Computed values

Compound; Symmetry; System; Functional; Remark; Result
reaction Ir(C2H4)2(acac)* → Ir(CH3C(O)CC(CH3)O)(C2H4)2* + H* on Ir(111) precovered with 5.6 NH per nm²; -; 1.61 nm² cell, acac: acetylacetonate; optB88-vdW//rev-vdW-DF2; "the same calculation in rev-vdW-DF2 missed its lab check on clean surfaces' barriers; the layer has a lower arrangement that the search missed; the layer rearranges into a higher form than its reference, and a lower one may exist; the search may have missed a lower arrangement of the layer"; "activation energy from the adsorbed reactant 1.36 eV; apparent activation barrier, referenced to the gas-phase reactant -0.05 eV; change in apparent activation energy relative to the clean surface, both measured from the gas phase 1.65 eV"
amorphous In-Ga oxide (In:Ga = 1:2); -; "Ga atom (bonded to 4 O; 3.02 Å from the defect) at an O vacancy (charge 0; the missing O was bonded to 3 Ga; nearest metals Ga at 1.5 Å, Ga at 1.5 Å, Ga at 2.4 Å, Ga at 3.0 Å and Ga at 3.0 Å)"; DFT-r2SCAN; "such values missed their lab check; a learned potential made the glass"; "⁷¹Ga C_Q 21.6 MHz; ηQ 0.53"
bare Si(100), with buckled dimers (p(2×2)); -; "N atom (bonded to 2 C and Zr; one of 2 alike) of intact adsorbed Zr(NEtMe)4, coverage 0.42 per nm²"; HSE06 ΔSCF on r²SCAN+rVV10 geometries; "not checked against measurements; partly dissociated, with a bond stretched by over 18%"; N 1s BE shift (ref. N bonded to 2 C and Zr in TEMAZ gas) 0.20 eV
hydroxylated α-cristobalite SiO2(101) (single silanols, 4.9 OH/nm²); -; "band of the Si-O stretch of OH bonded to Si (mixed with the bend of OH bonded to Si; motion of the slab's own bonds; the higher in wavenumber of 2 such; one mode per cell) at the reacting site after the step O-SiMe3* + MoO2Cl2 → O-MoO2Cl* + SiMe3Cl (earlier: SiMe3(NMe2) binds at O-H and loses NMe2 as HNMe2), supercell cross-section 1.6 nm²"; r²SCAN+rVV10; the product may have lower forms; "bond length averaged over the stretching bonds 1.615 Å; longitudinal Cartesian force constant between the bonded atoms 29.0 eV/Å²; weight of the assigned motion in the band 42 %"
amorphous In-Ga-Zn oxide (In:Ga:Zn = 3:1:1); -; "O atom (bonded to 4 In; 3.61 Å from the defect) at an O vacancy (charge 0; the missing O was bonded to 2 In and 2 Zn; nearest metals In at 1.6 Å, In at 1.8 Å, Zn at 2.3 Å, Zn at 2.5 Å and Zn at 3.2 Å)"; DFT-r2SCAN; "such values missed their lab check; a learned potential made the glass; includes a lasting rearrangement of the glass"; "¹⁷O NMR quadrupolar coupling parameter C_Q -3.28 MHz; ηQ 0.64"
Ni2Al3; P-3m1; W diffusing by the vacancy mechanism, substitutional on the Al site, paired with V_Al; PBEsol on r²SCAN geometries; the same calculation in r2SCAN missed its lab check; activation energy of diffusion at a fixed vacancy concentration 0.85 eV
N vacancy complexed with H near the interface of coherently strained Al0.25Ga0.75N on GaN(0001); -; 1.6 Å into the Al0.25Ga0.75N from interface 2, the N face, (000-1), of GaN against Al0.25Ga0.75N; DFT-r2SCAN; "one site in one model; the passivant doesn't stay bonded at the defect; the same calculation in HSE06 missed its lab check"; thermodynamic charge-state transition energy (+2/0) from the valence band top of GaN 1.65 eV
c-boron nitride; -; S incorporated on the N sublattice next to a B vacancy, charge +1, spin 1/2, about Cs symmetry, nucleus: B with 3 N at 1.53 to 1.55 Å and 1 S at 1.89 Å, 3.08 Å from the atom with the most spin; r²SCAN on HSE06 geometries; may be spin-contaminated; "¹¹B nuclear quadrupole coupling eQV_zz/h 1.05 MHz; Voronoi spin population of the atom -0.055 electrons"
amorphous GaZnO_x (Ga/Zn = 5/1); -; "O atom (bonded to 3 Ga; 3.16 Å from the defect) at an O vacancy holding one H (charge -1; as H on metal; the missing O was bonded to 2 Ga and 1 Zn; nearest metals Ga at 1.6 Å, Ga at 1.6 Å, Zn at 2.3 Å, Ga at 2.9 Å and Ga at 3.1 Å)"; HSE06 on r²SCAN geometries; "such values missed their lab check; a learned potential made the glass; metals trap two of the electrons"; ¹⁷O NMR quadrupolar coupling parameter C_Q 5.30 MHz
wurtzite gallium mononitride; -; Re incorporated on the Ga sublattice, charge +1, spin 1/2, about Cs symmetry, nucleus: Ga with 4 N at 1.93 to 1.98 Å, 3.25 Å from the atom with the most spin, mean of 2 alike; DD-PBE0 on HSE06 geometries; the isotropic part lacks core polarization; "isotropic hyperfine parameter a(⁶⁹Ga) -9.83 MHz; ⁶⁹Ga anisotropic hyperfine parameter b (A∥ = a + 2b) -0.49 MHz"
monoclinic gallia; -; F incorporated on the O sublattice next to a Ga vacancy, 4 O around the Ga site (mean 1.84 Å) and 3 Ga around the O site (mean 1.91 Å), M = 3 μ_B for charge +1, 2 μ_B for charge 0, charge +1 in its metastable form; HISS; this method missed its lab check; "ε(+1/0) − Ev 1.10 eV; Ec − ε(+1/0) 4.29 eV"
an extra Ga atom in amorphous Ru46W28N26; -; relaxed from the largest voids, mean over sites; PBEsol on r²SCAN geometries; "the same calculation in r2SCAN missed its lab check; a learned potential made the glass; the glass settled further at some sites; single hops understate the barrier to diffusion"; minimum single-hop barrier 1.41 eV
beta-trisilicon tetranitride; -; vanadium incorporated on the Si sublattice, charge -2, spin 3/2, about Cs symmetry, nucleus: V with 4 N at 1.98 to 2.00 Å, part of the defect and with the most spin; PBEsol on HSE06 geometries; "transition-metal guests' couplings missed their lab check; the orbital term is left out, and may be large"; "A_iso(⁵¹V) -76.0 MHz; dipolar ⁵¹V hyperfine coupling T (A∥ = a_iso + 2T) -18.8 MHz"
paratellurite (tellurium(IV) oxide); -; Pt incorporated on the Te sublattice; r²SCAN with HSE06 band edges; -; "ZPL of the conduction-band-to-defect transition (initial charge state -1) 2.35 eV; Franck–Condon shift for electron capture at charge -1 1.16 eV; mean energy of the phonons coupled to electron capture by a center of charge -1 48 meV; Huang–Rhys factor (lower bound) for electron capture in the -1 charge state 24.0; classical nonradiative multiphonon (NMP) barrier for electron capture in charge state -1 0.31 eV; full width at half maximum of the emission band at 300 K for electron capture at charge -1 0.65 eV"
CH3/Al-terminated θ-CuAl2(001) with 2.2 hfac nm⁻² preadsorbed; -; 1.83 nm² cell, hfac: hexafluoroacetylacetonate; RPBE//rev-vdW-DF2; "the same calculation in rev-vdW-DF2 missed its lab check on clean surfaces; the surface itself rearranges; the layer rearranges into a lower form than its reference; the search may have missed a lower arrangement of the layer"; adsorption energy ΔE_ads (exothermic negative) -1.71 eV
Al8SbAs7; F-43m; B incorporated on the Sb sublattice, atomically ordered alloy; DFT-HSE06; -; "nearest-neighbour B–Al distance, charge state 0 2.11 Å; B displacement from the ideal lattice site, charge state 0 0.10 Å; nearest-neighbour B–Al distance, charge state -1 2.10 Å; B displacement from the ideal lattice site, charge state -1 0.08 Å; nearest-neighbour B–Al distance, charge state -2 2.07 Å; B displacement from the ideal lattice site, charge state -2 0.02 Å"
gas-phase abstraction by CH3 from Cu(N,N'-dimethylacetamidinate), giving Cu(CH3NC(CH3)NCH2) + CH4; -; Me-amd: N,N'-dimethylacetamidinate; r²SCAN-D4//ωB97X-D3(BJ); the same calculation in ωB97M-V missed its lab check on activation energies; 298 K activation enthalpy for the doublet channel measured from the separated-reactant asymptote -76.8 kJ/mol
single O atom on free-standing monolayer 1H-MoS2 with two S vacancies, one per face, as close together as possible; -; -; rev-vdW-DF2 on r²SCAN+rVV10 geometries; "r2SCAN+rVV10 missed the one such barrier measured; bonds of the sheet break open; partly strain, at r2SCAN+rVV10's lattice constant"; "energy of the penetration transition state with respect to the isolated atom -5.93 eV; energy relative to ½ O2 at the transition state for passing through -2.87 eV; energy at the highest point of the path through the sheet, relative to an adatom on the pristine sheet -2.31 eV"
hydroxylated wurtzite ZnO(0001) (5.6 bridging OH/nm²); -; "C atom (in C5H14NOSn; bonded to 3 H and N; one of 2 alike) of the adsorbed product of the step O-Sn(iPr)(NMe2)2* + H2O → O-Sn(iPr)(NMe2)(OH)* + HNMe2 (earlier: Sn(iPr)(NMe2)3 binds at O-H and loses NMe2 as HNMe2), at a coverage of 0.92/nm²"; r²SCAN on r²SCAN+rVV10 geometries; "the slab has an unscreened polarization field; the product may have lower forms"; "net Bader charge of the carbon atom in the ground state 0.29 e; Bader charge on C in the core-hole state, including the charge of the hole -0.79 e; adsorbate Bader electron gain in the core-hole state (overstates charge transfer) 0.16; max–min spread in initial-state C 1s chemical shifts among like atoms 0.17 eV"
bare (110) surface of rutile SnO2; -; "surface Sn atom (bonded to 5 O, and to O of the adsorbate; 1.5 Å below the adsorbate-free surface's top heavy atom; one of 2 alike) beside reacted acetic acid (split into C2H3O2 (on Sn) and H (on O)), at a coverage of 0.78/nm²"; r²SCAN ΔSCF on r²SCAN+rVV10 geometries; "its lab check passed, but had no case like this; its calibration, in a metal, may not carry over; other products may be lower"; Sn 3d5/2 core-level binding energy (CLBE, from the surface's pre-adsorption vacuum level, aligned to one measured peak) 493.30 eV
amorphous multicomponent oxide with In, Ga and Zn cations in a mole ratio of 3:2:1; -; "H on metal at an O vacancy holding one H (charge -1; with two electrons trapped on metals)"; DFT-r2SCAN; "such values missed their lab check, which had only other elements; a learned potential made the glass; most sites may ionize in a larger cell; some sites include a lasting rearrangement of the glass; most sites are probably less stable than at charge +1"; "absolute ²H quadrupole coupling constant C_Q, averaged over 32 sites 0.064 MHz; ²H nuclear quadrupole coupling constant C_Q (absolute value, minimum over 32 sites) 0.023 MHz; ²H nuclear quadrupole coupling constant C_Q (absolute value, maximum over 32 sites) 0.102 MHz; 1σ variation over 32 sites in the unsigned ²H NMR quadrupolar coupling C_Q 0.016 MHz; average absolute quadrupolar coupling constant C_Q of H-2, 3 sites bonded to 2 Ga 0.068 MHz; mean ²H abs(C_Q), 7 sites bonded to 1 Ga and 1 Zn 0.077 MHz"
threefold-coordinated Ga with a dangling bond, bonded to two As and one O, near the interface of Al2O3 on the cation-terminated In0.5Ga0.5As(001) surface; -; 0.5 Å into the In0.5Ga0.5As from interface 2, the lower cation-terminated (001) face of In0.5Ga0.5As against Al2O3, total charge 0, reaction: Ga-H → bare Ga + H on a nearby anion; RPBE + transition-state theory with a kT/h prefactor; "one path at one site in one model; not checked against measurements"; "lg(kf/s⁻¹), ZPE-corrected, at 125 °C 2.6; lg(kf/s⁻¹), ZPE-corrected, at 400 °C 7.0"
bare In0.5Ga0.5As(110) slab; -; recoil ejection of Ga from the surface, single trajectory, 11.49 eV given to the Ga 0.84 Å lower than the top atom of the slab (3 Ga-As bonds to the surface), directed 50° off the outward normal along a random unobstructed azimuth, 1.46 nm² lateral cell, 0 K; r²SCAN molecular dynamics; -; "perpendicular kinetic energy E⊥ of Ga at 14.27 fs 4.44 eV; perpendicular kinetic energy E⊥ of Ga at 29.9 fs 3.83 eV; perpendicular kinetic energy E⊥ of Ga at 44.45 fs 3.47 eV; perpendicular kinetic energy E⊥ of Ga at 61.23 fs 3.12 eV; perpendicular kinetic energy E⊥ of Ga at 80.24 fs 2.86 eV; perpendicular kinetic energy E⊥ of Ga at 97.58 fs 2.65 eV"
homogeneous gas reaction SiH2Cl2 + GeH2 → GeH3SiHCl2 (bond insertion); -; -; transition-state theory with Eckart tunneling on ωB97M-V//ωB97X-D3(BJ); "this method missed its lab check on rates; a lower saddle may exist; overstated, as the saddle lies below the reactants; may be far slower at low pressure"; "log10 per-collision reaction probability (HPL, 100 °C) -3.3; log10 per-collision reaction probability (HPL, 200 °C) -3.5; log10 per-collision reaction probability (HPL, 300 °C) -3.6; log10 per-collision reaction probability (HPL, 400 °C) -3.7"
cuprite dicopper oxide; -; Ar interstitial, at the global minimum of its migration energy profile; DFT-r2SCAN; "depends on the cell's size; not checked against measurements"; "algebraically smallest eigenvalue of Pij, the elastic dipole tensor, in the 0 charge state (positive if the crystal expands) 15.6 eV; middle principal value of the elastic dipole tensor Pij at q = 0 (positive = expands the crystal) 16.8 eV; P1 in the 0 charge state (elastic dipole principal values ordered P1 ≥ P2 ≥ P3, positive for dilatation of the crystal) 18.3 eV"
amorphous In-Ga-Zn oxide (In:Ga:Zn = 2:1:3); -; nearest metal to an H on metal at interstitial H (charge -1); r²SCAN ΔSCF; "not checked against measurements; a learned potential made the glass; some sites aren't minima in HSE06; some sites include a lasting rearrangement of the glass; most sites probably have a lower form"; 1σ spread of the Zn 2p core-level binding-energy shift over 17 sites where that atom is Zn 0.32 eV
α-Al2O3; R-3c; Pb on Al's site, in its lowest form at each charge; DFT-HSE06; not checked against measurements; "ε(+1/0) − Ev 4.17 eV; pressure coefficient of the (+1/0) transition level relative to the valence band maximum 18 meV/GPa; pressure coefficient of EC − ε(+1/0) 34 meV/GPa"
polar orthorhombic (Pca21) ZrO2 with Ce on 6.25% of the cation sites; -; (001) film at +2% biaxial strain, one quasi-random Zr30Ce2O64 cell, lowest unconstrained path found for polarization reversal in 32 formula units; HSE06 on r²SCAN+rVV10 geometries; "not checked against measurements; the path passes a structure below both polar states"; switching barrier Eb 3.7 meV per formula unit
hafnium dioxide (HfO2); -; struck Hf lattice atom, baddeleyite-type P2_1/c (a < b < c, β = 99°), 7-fold coordinated by O, 192 atoms, T = 0 K, PKA direction ~3° from a bond line, aimed toward the bonded atom, 3° from the direction toward a bonded neighbour, 112° from c, passing 0.2 Å from the O atom 2.0 Å ahead, one run at E_PKA = 51.4 eV; DFT-r2SCAN; not checked against measurements; excess potential energy ΔE_pot over the pristine lattice at the trajectory's highest-energy snapshot 33.48 eV
amorphous InGaZnO4 capped with amorphous Al2O3; -; "Zn atom (bonded to 3 O at 1.92 to 2.22 Å and 1 Ga at 2.45 Å; 1.6 Å from the defect's centre; 0.7 Å into the amorphous InGaZnO4 from the interface) at an O vacancy (charge 0; 0.2 Å into the amorphous InGaZnO4 from the interface) in a stack"; r²SCAN ΔSCF on HSE06 geometries; "atoms' shifts narrowly missed their lab check; one small model of the interface"; XPS binding-energy shift of Zn 2p from the same atom's defect-free value 0.01 eV
a 5-atom Sn cluster on Pt(111); -; lowest form found, unreacted with the surface; r²SCAN+rVV10; "this method missed its lab check; the program warned about an electronic state"; "energy gain per atom on clustering of isolated adatoms (positive if clustering is favorable) -0.29 eV; reaction energy for cluster(N) → cluster(N−1) + isolated adatom, all adsorbed -0.45 eV; average energy per atom needed to remove all atoms of the cluster from the surface to vacuum as free atoms 5.15 eV; dissociation energy into adsorbed 3-atom and 2-atom clusters -0.66 eV"
amorphous InGaO_x (In/Ga = 3/1); -; "O atom (of a hydroxyl; neighbours Ga at 1.94 Å (which has 4 O), In at 2.29 Å (5 O), In at 2.35 Å (6 O); H at 0.978 Å; 0.98 Å from the defect) at interstitial H (charge +1; as a hydroxyl; nearest metals Ga at 2.4 Å, In at 2.6 Å, In at 2.7 Å, In at 3.4 Å and In at 3.6 Å), convolved with a 1 eV broadening function, energies calibrated on the observed peak of ZnO"; r²SCAN with half a core hole; "such values missed their lab check; a learned potential made the glass"; "oxygen K-edge photoabsorption onset (defined by σ reaching 0.25 Mb) 534.58 eV; spectral centroid Ec of the oxygen K-edge absorption in the range 528 to 548 eV 540.01 eV; O K-edge XAS peak position (1st of 3 peaks) 538.2 eV; O K-edge XAS peak position (peak 2 of 3) 540.2 eV; energy of the 3rd of 3 peaks in the O K-edge XAS spectrum 543.1 eV"